HSE06 predicts that a Ti_Ga center in beta-Ga₂O₃ (C2/m, #12) (charge 0, spin 1/2, on the Ga site with 6 O at a mean 2.00 Å, about Cs symmetry, nucleus: O with 2 Ga at 1.82 to 1.93 Å and 1 Ti at 2.01 Å, 2.01 Å from the atom with the most spin, mean of 2 alike) has an isotropic ¹⁷O hyperfine constant A_iso of 5.21 MHz, a uniaxial hyperfine constant b of the oxygen-17 nucleus (A∥ = a + 2b) of -2.22 MHz, a CQ(¹⁷O) of -3.93 MHz, a quadrupolar asymmetry parameter ηQ of 0.85, a net unpaired spin inside the atomic Voronoi polyhedron of 0.019 electrons and a s-orbital spin population in the atom's PAW sphere of -0.001 electrons. rev-vdW-DF2 predicts that PF* dissociation to F* and P* on the Al/Ru-terminated RuAl(110) surface has a F-P separation at the saddle point for the dissociating bond of 1.74 angstrom, a magnitude of the TS imaginary frequency with the slab atoms held fixed of 92 1/cm, a transition-state net Bader charge of the adsorbate of -0.46 e and a zero-point energy contribution to the forward activation barrier of -0.01 eV. LAK on r2SCAN geometries predicts that an O atom (bonded to 1 In and 2 Ga; 3.02 Å from the defect) at an O vacancy (charge 0; the missing O was bonded to 2 In and 2 Zn; nearest metals Zn at 1.4 Å, In at 1.8 Å, Zn at 2.3 Å, In at 3.1 Å and Zn at 3.2 Å) in amorphous multicomponent oxide with In, Ga and Zn cations in a mole ratio of 1:3:2 (remark: such values missed their lab check; a learned potential made the glass) has a C_Q(¹⁷O) of 5.38 MHz. DD-r2SCAN gives a C_Si center in β-Si₃N₄ (net spin 1 μB at charge +1 and 0 μB at charge 0) a configuration coordinate displacement ΔQ for the +1/0 transition of 3.90 amu^½ Å and a max. atomic displacement, +1/0 of 0.68 angstrom. LDA predicts that a parallel bilayer of GaS sliding from AbbA BccB to AbbA CaaC stacking (under a vertical pressure of 4 GPa, sites lettered from the bottom, anions in capitals) (remark: not checked against measurements) has a line energy of a shear domain wall in the Frenkel-Kontorova model of 1.311 eV/nm, a formation energy of a tensile domain wall within the FK model of 2.126 eV/nm and a tensile DW width (FK model) of 3.79 nm. rev-vdW-DF2 predicts that Rh(EtCp)(chd) adsorbed on Rh(111) precovered with 1.3 (EtCp) per nm² (1.57 nm² cell, chd: 1,3-cyclohexadiene) has a q_Bader(ads) of 0.04 e, a Δφ on adsorption of -0.57 eV and a largest harmonic frequency of the adsorbed species of 3142 1/cm. r2SCAN+rVV10 gives the etch step XeF2(g) → F (on 1 Ru) + XeF (on 2 Ru) (XeF2 breaking its Xe-F bond) on pristine Ru(101̄0) surface (0.92 nm² cell) (remark: its electronic state is in doubt; r2SCAN+rVV10's magnetism here may be an artefact) a difference in zero-point vibrational energy between the product and the separated reactants of -0.01 eV. r2SCAN on HSE06 geometries gives Re on Si's site in 4H-SiC (P63mc) (4H polytype, charge +2, spin 1/2, on the quasi-cubic site of Si, about C1 symmetry, nucleus: C with 3 Si at 1.92 to 1.94 Å and 1 Re at 1.94 Å, 1.94 Å from the atom with the most spin) (remark: in a test radical the isotropic part was over 25% off the all-electron value) a carbon-13 contact hyperfine coupling of -10.1 MHz and a b(¹³C) (where A∥ = a + 2b) of 3.61 MHz. harmonic transition-state theory on r2SCAN+rVV10//rev-vdW-DF2 gives the transformation of surface-bound Hf(NH₃)Cl into surface-bound Hf(HCl)(NH₂) on the hafnium/nitrogen-terminated (100) face of HfN (remark: the same calculation in rev-vdW-DF2 missed its lab check on barriers; the path's real top is probably higher; probably too high; only an estimate, as no saddle converged; a reactant or product has no intact minimum) a log10 k_fwd (s⁻¹) at 200 °C of -4.7, a log10 k_fwd (s⁻¹) at 300 °C of -1.6 and a log10 k_fwd (s⁻¹) at 400 °C of 0.6. one-shot HSE06 on r2SCAN+rVV10 orbitals and geometries gives a free-standing (10-10) film of 6 cation layers cut from wurtzite (P63mc) AlN (3×2 cell, bare, doped with 1 In for Al per 92 Å² cell, dopants in the outermost cation layer) (remark: the same calculation in r2SCAN+rVV10 missed its lab check) a segregation energy of indium relative to the middle of the film, negative if favourable of -0.693 eV per In. r2SCAN+rVV10 gives a C atom (in C2H6N; bonded to 3 H and N; one of 2 alike) of reacted Sn(NMe2)4 (split into C6H18N3Sn (on Al) and C2H6N (on Al)) on bare Al(111) (coverage 0.91 per nm²) (remark: other products may be lower) a length of the shortest carbon–hydrogen bond of 1.09 angstrom, a longest C–H bond of 1.10 angstrom, a r(C-N) of 1.45 angstrom and a z coordinate relative to the highest non-hydrogen atom of the slab without adsorbate of 3.3 angstrom. HSE06 ΔSCF on r2SCAN+rVV10 geometries gives a C atom (in C2H5Zn; bonded to 2 H, C and Zn) of reacted ZnEt2 (split into C2H5Zn (on Cu and O) and C2H5O (with O from the slab, with no bond to the surface)) on bare Cu2O(111) (coverage 0.81 per nm²) (remark: its lab check passed, but had no case like this; another termination may be more stable; the surface is metastable, as it has a lower form; includes a rearrangement of the slab; other products may be lower) a BE(C 1s) relative to E_vac of the surface prior to adsorption (single-line experimental calibration) of 289.35 eV.